Calculated properties

At the r²SCAN-D4//ωB97X-D3(BJ) level, the reaction WBr5(g) + SiH4(g) → W(SiH3)Br4(g) + HBr(g) (remark: not checked against measurements; strong spin-orbit coupling is left out) shows a reaction enthalpy at 298 K of 76.9 kJ/mol. At the r²SCAN level, a Ga atom (bonded to 4 O; 3.90 Å from the defect) at an O vacancy holding one H (charge -1; as H on metal; the missing O was bonded to 1 In, 1 Ga and 1 Zn; nearest metals Zn at 1.8 Å, In at 2.4 Å, Ga at 2.8 Å, In at 2.9 Å and Zn at 3.0 Å) in amorphous InGaZnO4 of low density (5.53 g/cm³) (remark: not checked against measurements; a learned potential made the glass; metals trap two of the electrons, and in HSE06 such forms are almost never as stable as charge +1; includes a lasting rearrangement of the glass; without the cell's charged background, about 0.2 eV higher per unit of positive charge; with the core hole its sign may differ) shows an initial-state Ga 1s binding-energy shift (relative to its element's mean in the defect-free film) of 0.25 eV and an initial-state Ga 1s binding-energy shift (relative to the same atom without the defect) of 0.11 eV. According to rev-vdW-DF2, the reaction of adsorbed Ta(NH)Br2 with adsorbed H to form adsorbed Ta(NH)Br and HBr on the N-terminated (10-11) surface of ε-TaN (remark: this method missed its lab check; a much lower path may exist; only an estimate, as no saddle converged) has an activation barrier from the separately adsorbed reactants of 3.79 eV. According to r²SCAN + defect scattering theory, Ru on Al's site in Al3Sc [Pm-3m] (remark: not checked against measurements) has a residual resistivity in the dilute limit of 28.9 μΩ cm per at.%. According to ωB97M-V/SMD//B3LYP-D4, the aqueous cleavage of the B-O bond of B(OH)2-OSi(OH)3 (a cluster model of borosilicate glass) by HF with H3PO4 (reactants plus 3 explicit H2O, preformed etchant complex conc. 1 M, associative mechanism) (remark: this method missed its lab check; the change with temperature is unreliable) has a Gibbs energy barrier at 80 °C (largest rise from the reactants or any minimum reached first) of 63.0 kJ/mol, a log10 of the Eyring rate per bond in s⁻¹ (80 °C, 1 mol/L of preassociated etchant) of 3.5, a Gibbs energy barrier at 160 °C (largest rise from the reactants or any minimum reached first) of 81.6 kJ/mol and a log10 of the Eyring rate per bond in s⁻¹ (160 °C, 1 mol/L of preassociated etchant) of 3.1. According to transition-state theory on ωB97M-V//r²SCAN+rVV10, the reaction Mo(CO)6 → Mo(CO)5* + CO at a full inhibitor layer of 1-octanethiol (bound by OctSH + OH* → C8H17S* + H2O; 4.5 per nm²), less one molecule per cell, on amorphous Al2O3 with 7.2 OH per nm² (1.11 nm² cell, gas at 10 Pa) (remark: not checked against measurements; from a constrained structure, not a true saddle; one patch of a glass that a learned potential made; the slab has a lower form; with estimated vibrations) has a log10 of the rate constant of the reaction from the adsorbed state in s⁻¹ (250 °C) of -31.2. According to PBEsol ΔSCF on r²SCAN+rVV10 geometries, an O atom (in C13H17HfO4; bonded to C and O; one of 2 alike) of the adsorbed product of the step O-Hf(MeCp)2(OMe)* + O3 → O-Hf(MeCp)(OMe)(MeCpO3)* (earlier: Hf(MeCp)2Me(OMe) binds at O-H and loses Me as CH4) on hydroxylated α-cristobalite SiO2(101) (single silanols, 4.9 OH/nm²) (coverage = 0.61/nm2) (remark: its lab check passed, but had no case like this; the product may have lower forms; less sure, as electrons probably drifted into a level that the hole pulls down) has a core-level O 1s binding energy (from the vacuum level of the adsorbate-free surface, calibrated to one measured line) of 539.01 eV and a core-level O 1s binding-energy shift (relative to the substrate's own line) of 1.07 eV. At the rev-vdW-DF2 level, the CCH2CHC adsorbate on Ru(0001) shows a net Bader charge on the adsorbate of -0.89 e, a work function change on adsorption (one adsorbate per 1.02 nm²) of -0.47 eV and a highest harmonic wavenumber of the adsorbate of 3031 cm-1. At the binary-encounter-Bethe (BEB) theory on Hartree-Fock orbitals with an ωB97M-V threshold level, gaseous MoO(Me-amd)2 (name: bis(N,N'-dimethylacetamidinato)oxomolybdenum) (remark: not checked against measurements; Hartree-Fock's electronic state may differ from DFT's) shows a total electron-impact ionization cross section at 8 eV of 0.625 Å², a total electron-impact ionization cross section at 10 eV of 1.46 Å², a total electron-impact ionization cross section at 12 eV of 2.54 Å², a total electron-impact ionization cross section at 15 eV of 5.17 Å², a total electron-impact ionization cross section at 20 eV of 11.7 Å² and a total electron-impact ionization cross section at 30 eV of 22.2 Å². At the r²SCAN on r²SCAN+rVV10 geometries level, a C atom (in C2H11AlHfN3; bonded to 3 H and Al; C-Al 2.00 Å) of the adsorbed product of the step Hf-N-H* + AlMe3 → Hf-N-AlMe2* + CH4 (earlier: HfCl4 binds at N-H and loses Cl as HCl, then NH3 replaces the grafted group's Cl with NH2, releasing HCl (three times)) on β-Si3N4(0001) with 6.0 NH2 and 6.0 NH per nm² (coverage 0.67 per nm²) (remark: the product may have lower forms) shows a Bader charge of C (ground state) of -0.68 e, a Bader charge of C (with the core hole, counting its charge) of -1.30 e and an adsorbate's gain of Bader electrons with the core hole (which overstates the charge transfer) of 0.11. According to RPBE ΔSCF on r²SCAN+rVV10 geometries, a surface O atom (bonded to 3 Ir, and to Si of the adsorbate; 0.2 Å above the adsorbate-free surface's top heavy atom) beside reacted SiMe3Cl (split into C3H9Si (on O) and Cl (on Ir)) on (111) surface of iridium with 25% of its fcc hollows occupied by oxygen in a 2×2 superstructure (coverage = 0.98/nm2) (remark: its lab check passed, but had no case like this; other products may be lower) has a core-level O 1s binding energy (from the Fermi level, calibrated to one measured line) of 530.66 eV. According to transition-state theory on optB88-vdW//r²SCAN+rVV10 (no better than guessing on published processes), the initial uptake of bis(ethylbenzene)molybdenum after the inhibitor aniline (100 Pa; a layer with a one-molecule gap in each cell wherever it stays) on bare TiN(100) surface versus an amorphous SiO2 surface with 4.1 OH per nm² (gas-phase precursor at a pressure of 10 Pa) (remark: r2SCAN+rVV10 missed its lab check on sticking probabilities; first steps on ideal surfaces, not a film's selectivity; one patch of a glass that a learned potential made; the limits are for a further step that takes 1 s or no time; the slab has a lower form; this approach missed its lab check on selectivity; uptake on SiO2 is rough; uptake on TiN(100) is rough) has a lower limit of log10 of the uptake rate on TiN(100) over that on SiO2 (150 °C) of -12.9, a lower limit of log10 of the uptake rate on TiN(100) over that on SiO2 (250 °C) of -9.5, a lower limit of log10 of the uptake rate on TiN(100) over that on SiO2 (350 °C) of -8.0, a upper limit of log10 of the uptake rate on TiN(100) over that on SiO2 (150 °C) of -9.7, a upper limit of log10 of the uptake rate on TiN(100) over that on SiO2 (250 °C) of -5.2 and a upper limit of log10 of the uptake rate on TiN(100) over that on SiO2 (350 °C) of -2.1.